Simulation summary

We ran r²SCAN on AgFPoSr [P4/nmm] and found that its average Bader volume of Sr is 18.6 Å^3, its average Bader volume of Ag is 21.9 Å^3, its average Bader volume of Po is 40.5 Å^3 and its average Bader volume of F is 14.9 Å^3. When CGeTi3 [Cmcm] is calculated with r²SCAN, the stiffness matrix element C11 is 267 GPa, the stiffness matrix element C12 is 130 GPa, the stiffness matrix element C13 is 118 GPa, the stiffness matrix element C22 is 224 GPa, the stiffness matrix element C23 is 92.4 GPa and the stiffness matrix element C33 is 348 GPa.